First-principles data

PET-OMat-S (machine-learned potential) gives PdNi3Ge2 (space group P4mm) (remark: without LO-TO splitting) a highest-frequency Γ mode without LO–TO splitting of 296 cm-1. PET-OMAD-S (machine-learned potential) predicts that ordered AlSb0.8As0.2 (space group R-3m, rhombohedral) (remark: without LO-TO splitting) has a highest-frequency Γ mode without LO–TO splitting of 267 cm-1. PET-OMAD-S (machine-learned potential) gives HfScP2 (space group P4/mmm, tetragonal) (remark: without LO-TO splitting) a highest-frequency Γ mode without LO–TO splitting of 365 cm-1. SevenNet-l3i5 (machine-learned potential) predicts that Sr2ErPt4Ga3 (space group P-4m2) (remark: without LO-TO splitting) has a highest-frequency Γ mode without LO–TO splitting of 189 cm-1. MACE-MPA-0 (machine-learned potential) gives ScZrBi (space group I4/mmm) (remark: without LO-TO splitting) a highest-frequency Γ mode without LO–TO splitting of 183 cm-1. MACE-MPA-0 (machine-learned potential) predicts that GaBiS2 (space group R-3m) (remark: without LO-TO splitting) has a highest-frequency Γ mode without LO–TO splitting of 220 cm-1. DFT-PBEsol predicts that VMnFeZn (space group F-43m) (remark: doubtful; without LO-TO splitting) has a highest-frequency Γ mode without LO–TO splitting of 283 cm-1. DFT-PBEsol gives Hf4WC2N3 (space group I4mm) (remark: without LO-TO splitting) a highest-frequency Γ mode without LO–TO splitting of 703 cm-1.